formula  space group  theory  formation energy per atom [eV/atom]
orthorhombic Ba₂Sb₂O₇  Imma, no. 74  DFT (r2SCAN)  -2.24